First-principles data

| compound | space group | case | theory | remark | result |
|---|---|---|---|---|---|
| gas-phase reaction Al(CH3CH(CH3)O)I2 → Al(CH3CH(CH3)O)I + I | - | - | a collision-limit estimate on ωB97M-V//PBE0-D3(BJ) with Lindemann falloff | not checked against measurements | log10 of the upper-bound first-order rate constant (s⁻¹) at 300 °C under 100 Pa of N2 -13.2 |
| zinc telluride | F-43m, #216 | coherent twin boundary with (111) as the twin plane, a rotation twin, under 3% tensile strain along the plane's normal, counting the work against that constant stress, repeated every 36 Å | HSE06 on r2SCAN geometries | not checked against measurements | theoretical reference band gap, defect-free bulk 2.009 eV |